Calculated properties

We ran r2SCAN+rVV10 on a free-standing (011) film of 3 cation layers cut from antipolar orthorhombic (Pbca) Hf0.5Zr0.5O2 (indexed on a 10.0 × 5.2 × 5.1 Å cell, Hf and Zr in alternate planes, bare) (remark: not checked against measurements; the film left that phase as it relaxed, and what it became depends on the search) and found that its surface excess stress per side of the slab, parallel to the 7.29 Å cell axis (negative if compressive) is 0.45 N/m and its unsigned excess shear stress τ per film face along the cell's 7.29 Å side is 0.01 N/m.